First-principles data

formula	case	theory	remark	(+2/+1) charge transition level above the VBM of 4H-SiC [eV]	(+1/0) charge transition level above the VBM of 4H-SiC [eV]
interstitial C near the interface of SiO2 on the polar faces of 4H-SiC	4.2 Å into the 4H-SiC from interface 1, the Si face, (0001), of 4H-SiC against SiO2, bonded to 1 C + 2 Si at charge +2, bonded to 1 C + 3 Si at charge -2	TASK	one site in one model; a lower state of another sort isn't counted; the same calculation in HSE06 missed its lab check	0.56	1.35